HSE06-D3(BJ)//r2SCAN+rVV10 gives the reaction O-[C6H15Si]* + Hf(NMe2)4 → O-Hf(NMe2)3* + [C6H15Si]NMe2 (Hf(NMe2)4 = tetrakis(dimethylamido)hafnium) at a full inhibitor layer of butyl(dimethylamino)dimethylsilane (bound by SiMe2(nBu)(NMe2) + H* → SiC6H15* + C2H7N; 2.1 per nm²) on OH-terminated amorphous SiO₂ (4.1 OH nm⁻²) (1.45 nm² of surface per supercell) (remark: not checked against measurements; from a constrained structure, not a true saddle; one patch of a glass that a learned potential made; the slab has a lower form; the true top may be higher) an E_TS − E(separated reactants) of 1.09 eV and an activation energy E_a referenced to the adsorbed state of 1.99 eV. PBE0-D3(BJ)//ωB97X-D3(BJ) gives gaseous CoOBr2 (name: dibromooxocobalt) a relative electronic energy of the sextet (quartet = 0) of 0.32 eV. r2SCAN+rVV10//rev-vdW-DF2 gives the decomposition step of surface-bound cyclic C(CHCH)CH(O)CHCHCHCH to cyclic C(CHC)CH(O)CHCHCHCH plus adsorbed H on Ru(101̄1) (remark: not checked against measurements) a reaction energy at infinite separation of the adsorbed species of -0.50 eV. harmonic transition-state theory on RPBE//rev-vdW-DF2 gives the TaCl₅ + AlCl₂ → TaCl₄ + AlCl₃ reaction with all species adsorbed on Al-terminated Al₃Ta(110) a log₁₀(k_1/s⁻¹), forward step, per site with θ = 1 for each adsorbed reactant, T = 200 °C of 9.9, a log₁₀(k_1/s⁻¹), forward step, per site with θ = 1 for each adsorbed reactant, T = 300 °C of 10.3 and a log₁₀(k_1/s⁻¹), forward step, per site with θ = 1 for each adsorbed reactant, T = 400 °C of 10.6. r2SCAN+rVV10 predicts that monolayer MoS2, after adsorbing 2.9 F per nm² (1.40 nm² cell) (remark: a rebuilt layer, which a real surface needn't reach; its electronic state is in doubt) has a number of cleaved back bonds in the supercell of 6. rev-vdW-DF2 gives an ordered monolayer of the phosphonic acid C8H19O3P (R-PO(OH)2 → RPO3* + H2, R = octyl) on Au(111) (clean surface) (3.43 molecules/nm², 1 per cell) (remark: without the herringbone reconstruction) a number of gauche defects in the tails of 0 per cell, an average number of bonds formed with the substrate of 3 per molecule and a mean bond length between adsorbate O and surface Au of 2.17 Å. r2SCAN with HSE06 band edges gives Pd at the Si position (Pd_Si) in sinoite (disilicon dinitride oxide) (remark: less sure for a partly filled d or f shell; an unsure finite-size correction; the host's gap may be too narrow) a (2-/3-) thermodynamic transition level above the valence band edge of 4.93 eV, a (2-/3-) thermodynamic transition level below the conduction band edge of 1.68 eV, a (3-/4-) thermodynamic transition level above the valence band edge of 5.60 eV and a (3-/4-) thermodynamic transition level below the conduction band edge of 1.01 eV. r2SCAN+rVV10 gives an unsupported (0001) slab of corundum-type α-Al₂O₃ (space group R3̄c) containing 8 cation layers (reference cell for hkl: 4.8 × 4.8 × 13.0 Å, adsorbate loading per face: 2 H₂O per 20 Å²) (remark: not checked against measurements; some molecules are loosely bound and turn easily; sensitive to the arrangement of H; the k-mesh can miss a band edge) a mean electron affinity χ of the two faces, referenced to the bulk conduction band minimum of 0.18 eV.